Crystal & Space group & Theory & Result \\
\hline
La$_{3}$Ni$_{2}$O$_{7}$ & Cmcm & r2SCAN meta-GGA & cohesive energy 6.19 eV/atom \\
Li$_{2}$CeBiSe$_{4}$ & P2/m & r2SCAN meta-GGA & cohesive energy 3.81 eV/atom; density 5.66 g/cm³ \\